PbGe2SSe2 in P3m1; DFT-LDA; calculated band gap 0.2 eV
cubic BaMoO3; GGA-PBEsol; density of states within about 0.2 eV of the Fermi level 0.375 states/eV per atom; shear modulus (Hill average) 102.3 GPa; Young's modulus (Hill average) 261.3 GPa; elastic constant C11 356.0 GPa; elastic constant C12 114.8 GPa; elastic constant C44 91.66 GPa; vs observed: shear modulus 94 GPa (cubic perovskite)
LuFeGe2 in Cmcm; vdW-DF2; density of states within about 0.2 eV of the Fermi level 0.806 states/eV per atom
Au2GaSn2 in Cmc21, uniaxial strain ε = -2.4% along [010]; r2SCAN meta-GGA; volume 24 Å³/atom